Calculated properties

r2SCAN run on HfTa2C3 [I4/mmm, No. 139], Zr_Hf center, with 20% zirconium finished: average DOS within approximately ±0.4 eV of the Fermi level = 0.279 states/eV per atom
PET-OMat-S (machine-learned potential) run on MnCoAs [P4/nmm, No. 129], (100) surface plane, slab thickness = 9.0 Å finished: surface energy per unit area = 1.43 J m-2
TPSS run on ordered Zn0.2Cd0.8Se [Cm, No. 8] finished: volume = 28.3 Å3/atom
PBEsol run on ordered Mg0.25Zn0.75O [P3m1, No. 156], Ag_Mg center, site fraction 1/4 finished: substitutional energy = 6.43 eV